Calculated properties

Calculations on Pb2BiTaO6 [Amm2] (-3% biaxial strain in the (100) plane) with PET-OMat-S (machine-learned potential) yield a mean atomic volume of 17.2 Å³ per atom.
Calculations on Ta5Pt3Si8 [No. 6] (+0.75% (001) biaxial strain) with PET-OMAD-S (machine-learned potential) yield a mean atomic volume of 15.0 Å³ per atom.
Calculations on PtCoNi2Si4 [Pm] (+0.8% uniaxial strain along [010]) with PBEsol yield a mean atomic volume of 12.5 Å³ per atom.
Calculations on ordered Ga1.5Al0.5O3 [No. 146] (-1% (0001) biaxial strain) with GFN1-xTB (tight binding) yield a mean atomic volume of 10.2 Å³ per atom.